Computed values

DFT-LDA gives PtPdSi [F-43m] (+3% biaxial strain in the (001) plane) a density of states N(E) averaged over approximately E_F ± 0.2 eV of 0.397 states/eV per atom and a ⟨v_F⟩ of 7.619 10⁵ m/s.
DFT-LDA predicts that Zn₂MnLa [P4/mmm, #123] (-3% axial strain in the [100] direction) has a density of states N(E) averaged over approximately E_F ± 0.2 eV of 0.807 states/eV per atom, a spin polarization ratio near the Fermi energy of -10.48 % and a largest local magnetic moment (spin contribution) of 3.067 μ_B.
WC gives CsCl-type GaCo (-1.6% axial strain in the [111] direction) a density of states N(E) averaged over approximately E_F ± 0.2 eV of 0.622 states/eV per atom and a ⟨v_F⟩ of 2.528 10⁵ m/s.
WC predicts that L12 SiNi₃ (with the lattice vectors of PtNi₃) (remark: doubtful) has a density of states N(E) averaged over approximately E_F ± 0.2 eV of 0.519 states/eV per atom.
revPBE predicts that IrRu [P4/mmm, #123] (+0.75% shear, axes [001] and [110]) has a density of states N(E) averaged over approximately E_F ± 0.2 eV of 0.958 states/eV per atom, a ⟨v_F⟩ of 6.578 10⁵ m/s, an E(ε) − E(0) of 0.642 meV per atom and a stress in shear of 1.960 GPa.
PBE+D2 gives CuNi₂Ru [R3m, #160] a density of states N(E) averaged over approximately E_F ± 0.2 eV of 1.276 states/eV per atom, a ⟨v_F⟩ of 2.595 10⁵ m/s, a spin polarization ratio near the Fermi energy of -16.20 % and a largest local magnetic moment (spin contribution) of 0.385 μ_B.
rSCAN gives BiMg₃ [Pm3̄m, #221] a density of states N(E) averaged over approximately E_F ± 0.2 eV of 0.363 states/eV per atom.
DFT (PBEsol) predicts that TaVRe [Imma] (on the lattice of HfVRe) has a density of states N(E) averaged over approximately E_F ± 0.2 eV of 0.931 states/eV per atom.
DFT-LDA predicts that α-Zr [P63/mmc] (-1.2% biaxial strain in the (0001) plane) has a density of states N(E) averaged over approximately E_F ± 0.2 eV of 1.064 states/eV per atom, a ⟨v_F⟩ of 3.404 10⁵ m/s, an E(ε) − E(0) of 2.583 meV per atom and a ⟨σ_∥⟩ (tension positive) of -1.557 GPa.
DFT (PBEsol) gives rutile WO₂ [P4₂/mnm, #136] a density of states N(E) averaged over approximately E_F ± 0.2 eV of 0.251 states/eV per atom.
DFT (PBE) gives CoFeB [Ima2, #46] ((001) in-plane biaxial strain of -3%, no out-of-plane cell relaxation) a density of states N(E) averaged over approximately E_F ± 0.2 eV of 0.711 states/eV per atom, a spin polarization ratio near the Fermi energy of -20.35 %, a largest local magnetic moment (spin contribution) of 1.952 μ_B and a ⟨σ_∥⟩ (tension positive) of -19.87 GPa.
DFT-LDA gives Sb₂GaP₃ [P6̄m2, #187] a density of states N(E) averaged over approximately E_F ± 0.2 eV of 0.350 states/eV per atom.